Calculations on K$_2$Zr(BO$_3$)$_2$ [R$\bar{3}$m, no. 166] with r2SCAN yield a distance to the next valence band of 0.30 eV. With r2SCAN, we obtain for Sc(SO$_4$)(OH) [C2/c, no. 15] a distance to the next valence band of 0.00 eV. With r2SCAN, we obtain for YAg(SO$_4$)$_2$ [R$\bar{3}$, no. 148] a distance to the next valence band of 0.00 eV. Calculations on BaGeB$_2$Se$_6$ [P1, no. 1] with r2SCAN yield a distance to the next valence band of 0.16 eV. Calculations on ordered Sr$_3$Sb$_{1.5}$As$_{0.5}$ [P2$_1$/c, no. 14] with r2SCAN+rVV10 yield a distance to the next valence band of 0.00 eV. Calculations on C$_4$H$_{12}$O$_{14}$P$_2$Zn [P$\bar{1}$, no. 2] with r2SCAN+rVV10 yield a distance to the next valence band of 0.19 eV. With r2SCAN, we obtain for CsTl$_2$MgF$_5$ [Immm, no. 71] a distance to the next valence band of 0.00 eV. Calculations on Zr(Se2O5)(SeO4) [Cc] with r2SCAN yield a distance to the next valence band of 0.00 eV. Calculations on lithium pyrophosphate (Li$_4$P$_2$O$_7$) [P2$_1$/c, no. 14] with r2SCAN yield a distance to the next valence band of 0.00 eV. With r2SCAN, we obtain for CsSb(PO$_4$)$_2$ [P$\bar{3}$, no. 147] a distance to the next valence band of 0.00 eV. Calculations on C$_4$H$_4$CuIN$_2$S [P$\bar{1}$, no. 2] with r2SCAN+rVV10 yield a distance to the next valence band of 0.00 eV. Calculations on NaAgO [I4/mmm] with r2SCAN yield a distance to the next valence band of 0.17 eV.